{"formula": "amorphous SiO2 with a surface OH density of 4.1 nm⁻²", "case": "band of the Si-O stretch of OH bonded to Si (mixed with the bend of OH bonded to Si; the highest in wavenumber of 3 such; one mode per cell) at the reacting site after the step O-H* + HfCl4 → O-HfCl3* + HCl, 1.5 nm² cell", "xc": "PBEsol", "remark": "not checked against measurements; one small patch, and a learned potential made the glass; the product may have lower forms; rough, from few k-points", "in-plane IR intensity per cell (x + y) [km/mol]": 21}
{"formula": "Si(100)-(2×1), with one NH2 and one H on each dimer, and every NH2 on the same side of the row", "case": "band of the Hf-N stretch of N bonded to two C and Hf (mixed with the rock of CH3 bonded to C; rock of CH3 bonded to N; the higher in wavenumber of 2 such; 2 modes per cell) at the reacting site after the step N-H* + Hf(NEtMe)4 → N-Hf(NEtMe)3* + HNEtMe, 1.2 nm² cell", "xc": "PBEsol", "remark": "not checked against measurements; the product may have lower forms", "infrared intensity per cell for polarization perpendicular to the surface [km/mol]": 2.2}
{"formula": "hydroxylated α-Al2O3(0001) slab bearing 15.3 bridging OH per square nanometer of surface", "case": "band of the O-H stretch of hydrogen-bonded OH bonded to two Al (the lower in wavenumber of 2 such; one mode per cell) at the reacting site before the step O-H* + O-HfCl3* → (O)2HfCl2* + HCl (earlier: HfCl4 binds at O-H and loses Cl as HCl), 1.4 nm² cell", "xc": "PBEsol", "remark": "not checked against measurements; rough, from few k-points", "in-plane IR intensity per cell (x + y) [km/mol]": 720}
{"formula": "β-Si3N4(0001) functionalized with NH2 at 6.0/nm² and NH at 6.0/nm²", "case": "band of the Ru-C stretch of CH bonded to two C and Ru (2 modes per cell) at the reacting site after the step N-H* + RuCp2 → N-Ru(C5H5)* + CpH, 1.5 nm² cell", "xc": "PBEsol", "remark": "not checked against measurements; the product may have lower forms; less sure, as it couples to atoms that were held", "infrared intensity per cell for polarization perpendicular to the surface [km/mol]": 7.1}
{"formula": "amorphous InGaZnO4 with 6.9 OH per nm²", "case": "band of the bend of OH bonded to two Zn (one mode per cell) at the reacting site after the step O-H* + TiCl4 → O-TiCl3* + HCl, 1.2 nm² cell", "xc": "r2SCAN+rVV10", "remark": "not checked against measurements; one small patch, and a learned potential made the glass; the product may have lower forms", "infrared intensity per cell for polarization perpendicular to the surface [km/mol]": 0.2}